Calculated properties

Calculations on SrSi7P10 in P1, triclinic with DD-r2SCANH with spin-orbit coupling yield a DD-r²SCANH direct–fundamental gap difference E_g,dir − E_g of 0.12 eV.
Calculations on CdAl4As4S in R3m, rhombohedral with DD-r2SCANH with spin-orbit coupling yield a DD-r²SCANH direct–fundamental gap difference E_g,dir − E_g of 0.14 eV.
Calculations on MgGa2SnN4 in I-42m, tetragonal with DD-r2SCANH with spin-orbit coupling yield a DD-r²SCANH direct–fundamental gap difference E_g,dir − E_g of 0.00 eV.
With DD-r2SCANH with spin-orbit coupling, we obtain for Al2Se2S in Imm2, orthorhombic a DD-r²SCANH direct–fundamental gap difference E_g,dir − E_g of 0.00 eV.